* Au5Pt in P4/mmm: hybrid DFT (HSE06) lowest ω_opt(Γ) (< 0 if imaginary) 39.30 cm-1
* YRhPtAu in Pmmm: hybrid DFT (HSE06) V/N 17.3 Å3/atom
* Al1 H6 K2 Li1 in Fm-3m, no. 225: DFT (PBEsol) lowest ω_opt(Γ) (< 0 if imaginary) 152.8 cm-1, average high-frequency dielectric constant 3.673, mean long-wavelength refractive index 1.917, Δn (n_e − n_o) 0.000
* Au2 Ca1 Si2 in I4/mmm, no. 139: DFT (r2SCAN) calculated bandgap 0.00 eV
* Au2 Sn1 Te4 Zn1 in I-42m, no. 121: DFT (r2SCAN) V/N 31.6 Å3/atom
* AgCuSb in F-43m, -4.5% biaxial strain in the (001) plane: LAK density of electronic states g(E) within roughly 0.2 eV on either side of the Fermi level 0.371 states/eV per atom, avg. Fermi velocity v_F 8.724 10⁵ m/s, average in-plane stress (tensile positive) -3.678 GPa
* As1 Mg2 P1 Rb2 in P4mm, no. 99: DFT (PBEsol) stiffness matrix element C13 15.09 GPa, stiffness matrix element C33 34.74 GPa, stiffness matrix element C44 12.97 GPa, Poisson's ratio (Voigt–Reuss–Hill average) 0.220, speed of sound (longitudinal, polycrystalline) 3.932 km/s, polycrystalline transverse sound velocity 2.357 km/s
* Mo1 O2 Y2 in I4/mmm, no. 139: hybrid DFT (HSE06) (remark: not the ground state) calculated bandgap 0.00 eV
* tetragonal perovskite strontium hafnate, -0.75% biaxial strain in the (110) plane: LC-ωPBE calculated bandgap 11.25 eV [experiment: unstrained SrHfO3 (cubic perovskite, Pm-3m): band gap 6.1 eV]
* Ca2MgO3 in P-3m1: DFT (r2SCAN) calculated smallest direct gap 5.112 eV
* Al2 O1 Sc6 in Fm-3m, no. 225: SevenNet-0 (machine-learned potential) isotropic shear modulus μ (Hill approximation) 36.76 GPa, E_VRH 98.26 GPa, stiffness matrix element C11 128.2 GPa, stiffness matrix element C12 86.31 GPa, stiffness matrix element C44 53.55 GPa, Poisson's ratio (Voigt–Reuss–Hill average) 0.337
* Pb2 S2 Se1 Sn2 Te1 in Cm, no. 8: hybrid DFT (HSE06) mean S–neighbor distance (6 nearest neighbors) 3.002 Å, mean Se–neighbor distance (6 nearest neighbors) 3.090 Å
* zinc-blende indium antimonide in F-43m, no. 216, +1% biaxial strain in the (001) plane: DFT (PBEsol) energy relative to the unstrained structure 1.122 meV per atom, average in-plane stress (tensile positive) 0.540 GPa
* hexagonal vanadium diboride: DFT (PBEsol) density of electronic states g(E) within roughly 0.4 eV on either side of the Fermi level 0.388 states/eV per atom, Drude plasma energy ħω_p averaged over directions 6.147 eV, intraband plasma energy for polarisation parallel to the basal plane 5.849 eV, ħω_p,c 6.705 eV, mean ρ_0 × λ over crystal directions 7.123 10⁻¹⁶ Ω m², basal-plane ρλ 7.625 10⁻¹⁶ Ω m²
* Cs1 H2 K1 Pd1 in I4mm, no. 107: DFT (PBEsol) lowest ω_opt(Γ) (< 0 if imaginary) 40.43 cm-1
* Ge1 Ir3 Pt3 Si2 in P-62m, no. 189: DFT (r2SCAN) crystal density 16.35 g/cm3, average nearest-neighbor distance 2.402 Å, unit-cell edge length a 6.303 Å, unit-cell parameter c 3.810 Å, mean distance between the iridium site and the 11 closest atoms 2.790 Å
* Pd2AlSn3 in Pn-3m: PET-OMAD-S (machine-learned potential) bulk elastic modulus 90 GPa
* Co1 Ge1 W1 in P63mc, no. 186: hybrid DFT (HSE06) lowest ω_opt(Γ) (< 0 if imaginary) 81.04 cm-1
* Ca3 Cd2 Se4 Te1 in Cm, no. 8: DFT-LDA calculated bandgap 1.13 eV
* C3 Si2 Zr1 in Imm2, no. 44: DFT (r2SCAN) formation energy from the elements -0.18 eV atom⁻¹
* Al1 B1 In2 P4 in Amm2, no. 38: hybrid DFT (HSE06) calculated smallest direct gap 0.991 eV
* Mo1 Nb1 P3 V1 in R3, no. 146, +0.8% biaxial strain in the (0001) plane: SevenNet-0 (machine-learned potential) energy relative to the unstrained structure 1.006 meV per atom, average in-plane stress (tensile positive) 1.338 GPa
* Al1 Ba1 Cd1 Pt2 in I-4m2, no. 119, on the lattice of BaCdPt2In: hybrid DFT (HSE06) calculated bandgap 0.00 eV
* Au3 Se4 V1 in P-43m, no. 215, +0.75% biaxial strain in the (110) plane: hybrid DFT (HSE06) (remark: without LO-TO splitting) highest phonon wavenumber at q = 0 (without LO–TO splitting) 299 cm-1
* SiGe in P-6m2, at 6 GPa: hybrid DFT (HSE06) calculated bandgap 0.87 eV [experiment: Si0.5Ge0.5 (alloy, amorphous): optical gap 1.45 eV (film, hydrogenated a-Si,Ge:H, about 50 at.% Ge, glow discharge, Tauc plot)]
* Al3 Cu2 Pt1 in Cmmm, no. 65: r²SCAN+SOC V/N 13.6 Å3/atom
* Mg1 O6 Si1 Y2 in R-3, no. 148: SevenNet-l3i5+D3(BJ) (machine-learned potential) stiffness matrix element C44 36.62 GPa, Poisson's ratio (Voigt–Reuss–Hill average) 0.359, speed of sound (longitudinal, polycrystalline) 6.809 km/s, polycrystalline transverse sound velocity 3.196 km/s, Debye temperature derived from elastic moduli 490.4 K
* Ba2 Cu1 Pd1 in R3m, no. 160: DFT (r2SCAN) formation energy from the elements -0.33 eV atom⁻¹
* Al1 As1 In1 P1 in Pmm2, no. 25: DFT (PBEsol) calculated smallest direct gap 0.846 eV
* Co1 Mo3 in Immm, no. 71: r²SCAN+rVV10 V/N 14.6 Å3/atom
* Au1 Cs2 Na1 O1 in P4/mmm, no. 123: PBEsol+D3 lowest ω_opt(Γ) (< 0 if imaginary) 25.02 cm-1
* In4 Pt3 in Cmmm, no. 65: TPSS (remark: doubtful: it includes the strain energy of another functional's geometry) formation energy from the elements -0.40 eV atom⁻¹